Calculated properties

indium phosphide (110) (film 8.3 angstroms in thickness) was studied in DFT-PBEsol, where its E_surf equals 0.69 J/m². Experimentally, the (110) surface of InP (F-43m) has a surface energy of 0.86 J/m² ((110) face, fracture surface energy).
Within DFT-PBE, trigonal TiSiC₂ (112̄0) [P3m1] (film 8.0 angstroms in thickness) is found to have a mean nearest-neighbor separation of 1.904 Å, a z_max − z_min of the slab's atomic positions of 6.706 Å and a shortest nearest-neighbor distance of 1.788 Å.
A neutral Mo-site vacancy (site 1 of 2) in hexagonal TaMo₃N₄ [P6̄m2] (cell size N_atoms = 32) was studied in DFT-PBEsol, where its mean outward displacement of first-shell atoms from the defect site equals 0.044 Å and its largest displacement of a host atom equals 0.141 Å.
Ti substituting for Sb in rhombohedral NaLiSbNbO₆ [R3] (1 in every 4 substituted) was studied in DFT-PBE, where its unit cell dimension a equals 5.371 Å, its lattice parameter c equals 13.82 Å, its average of the 6 shortest interatomic distances from the doping site equals 1.994 Å and its lattice volume change on a per-atom basis equals 0.188 %.
A neutral O-site vacancy in a sheet of niobium dioxide (Nb-rich, in-plane εxx = εyy = +1%, 36 atoms per cell) was studied in DFT-PBE, where its defect formation energy equals -0.66 eV.
Within DFT-r2SCAN, delta′-dititanium nitride (100) (film 10.3 angstroms in thickness) is found to have a calculated band gap of 0.00 eV.
Within DFT-PBEsol, a neutral Se vacancy (next to 1 Cd and 3 Hg) in Cd3Hg2Se2Te3 [Cm] (30-atom cell) is found to have a mean outward displacement of first-shell atoms from the defect site of 0.057 Å and a largest displacement of a host atom of 1.377 Å.
Within r2SCAN+rVV10, an ultrathin sheet of alpha-tin monoxide (1 monolayer) is found to have a calculated minimum direct band gap of 3.622 eV. Measurements on bulk SnO (P4/nmm) find a smallest direct gap of 2.27 eV.
Within revPBE, Pb substituting for Al in wurtzite aluminum arsenide (25% Pb doping) is found to have a calculated largest eigenvalue gap in the neighborhood of the Fermi level of 0.495 eV and a calculated energy separation between the highest filled and lowest empty states of 0.000 eV. In experiments on undoped AlAs (F-43m), the band gap is 2.16 eV (approximate).
An ultrathin sheet of Janus PtSSe (1 monolayer) was studied in DFT (LDA) (remark: doubtful), where its conduction band minimum below the vacuum level equals 5.00 eV.
Within DFT-PBEsol, tetragonal K₂Na₄MnCl₈ [I4/mmm] is found to have an atomic volume of 26.3 Å³ per atom.
antifluorite magnesium plumbide (110) (film 4.9 angstroms in thickness) was studied in SevenNet-0 (machine-learned potential), where its E_surf equals 0.43 J/m².
Within SevenNet-l3i5 (machine-learned potential), orthorhombic W₂MoGe₂Si₄ [Imm2] is found to have an atomic volume of 14.3 Å³ per atom.
Within DFT-PBE, the (100) surface of CaMn2Ge2 [I4/mmm] (7.9 Å film) is found to have a N(E) within ~0.2 eV of EF of 0.594 states/eV per atom, a spin polarization near the Fermi level of -23.34 % and a highest spin magnetic moment among all atomic sites of 3.154 μB.
Within RPBE, trigonal Cd₂AsCl (112̄0) [P3m1] (film 9.0 angstroms in thickness) is found to have a calculated minimum direct band gap of 0.864 eV.
Within DFT-r2SCAN, monoclinic ScGaAl₂P₄ [Pm] is found to have a formation energy from the elements of -0.75 eV/atom.
6H-zinc sulfide (101̄0) [P6₃mc] (film 10.9 angstroms in thickness) was studied in DFT-r2SCAN, where its mean nearest-neighbor separation equals 2.246 Å, its z_max − z_min of the slab's atomic positions equals 10.41 Å and its shortest nearest-neighbor distance equals 2.086 Å.
Within DFT-PBEsol, the (010) surface of Nb4CN [P21/m] (7.8 Å film) is found to have a N(E) within ~0.2 eV of EF of 0.772 states/eV per atom.
SnCSi6 [Pm] was studied in GFN1-xTB (tight binding), where its ΔH_mix relative to SnSi₃ (P3m1) and CSi₃ (P3m1) equals -40.42 meV per atom.
Within SevenNet-0 (machine-learned potential), Pb substituting for Ag in rocksalt silver chloride [Fm3̄m] (1 in every 16 substituted) is found to have an energy of substitution of -0.99 eV.
The (010) surface of AgInS2 [Pna21] (8.2 Å film) was studied in DFT-PBEsol, where its conduction band minimum below the vacuum level equals 4.62 eV.
The (11-20) surface of WC-type CrC [P-6m2] (4.0 Å film) was studied in optB88-vdW (remark: doubtful: it includes the strain energy of another functional's geometry), where its E_surf equals 3.90 J/m².
Within DFT (LDA), an ultrathin sheet of monoclinic BiSb₅Se₂Te₇ [Cm] (2 ML) is found to have a calculated band gap of 0.37 eV.
A neutral Pt-site vacancy in tetragonal platinum(II) sulfide (32-atom supercell at -1% equibiaxial strain parallel to (001), Pt-rich growth conditions) was studied in DFT-PBEsol, where its defect formation energy equals 1.95 eV.
The (100) surface of Cd2ZnSSe2 [I-4m2] (6.3 Å film) was studied in HSE06@PBE, where its calculated band gap equals 2.45 eV.
monoclinic Ge₃SSeTe (010) [Cm] (film 8.0 angstroms in thickness) was studied in HSE06@PBE, where its calculated minimum direct band gap equals 1.368 eV.
Within PBE+D3(BJ), Pb substituting for Ga (site 2 of 4) in Ga4Se3S [P3m1] (1 in 16) is found to have an energy of substitution of 1.86 eV.
trigonal Ba₂SrTi₃O₉ [P3̄m1] was studied in DFT (LDA) (remark: doubtful: the cell and its end members may not have kept one structure), where its ΔH_mix relative to BaTiO₃ (Pm3̄m) and SrTiO₃ (Pm3̄m) equals 4.800 meV per atom.
Within rev-vdW-DF2, Al substituting for Si (site 1 of 2) in hexagonal silicon carbide [P6̄m2] (1 in every 18 substituted) (remark: doubtful) is found to have a total spin magnetic moment of the cell of 0.245 μB and a highest spin magnetic moment among all atomic sites of 0.014 μB.
A (110) surface slab of lead selenide (≈9 Å thick, Pb → Ge substitution at the outermost Pb sites) was studied in HSE06@PBE, where its conduction band minimum below the vacuum level equals 4.41 eV.
Within DFT-PBEsol, a neutral Si-site vacancy (site 1 of 2) in orthorhombic ordered Ge₀.₂₅Si₀.₇₅O₂ [Cmmm] (cell size N_atoms = 24) (remark: doubtful: the moment doesn't fit the electron count, so bands are partly filled on this k-mesh) is found to have a total spin magnetic moment of the cell of 3.656 μB and a highest spin magnetic moment among all atomic sites of 0.324 μB.
Bi substituting for Sb in a sheet of SnSb₂Te₄ (1 in every 8 substituted) was studied in DFT-PBEsol, where its E_vac − E_VBM equals 4.88 eV.